{"compound": "Cu(dmap)2 adsorbed on Al-terminated θ-CuAl2(001)", "system": "dmap: 1-dimethylamino-2-propoxide", "method": "r2SCAN+rVV10//rev-vdW-DF2", "remark": "the same calculation in rev-vdW-DF2 missed its lab check on binding energies; a bond is so stretched that an adsorbate may be little more than its pieces", "G_ads (harmonic), 10 Pa, 200 °C [eV]": -3.47, "G_ads (harmonic), 10 Pa, 300 °C [eV]": -3.15, "G_ads (harmonic), 10 Pa, 400 °C [eV]": -2.84}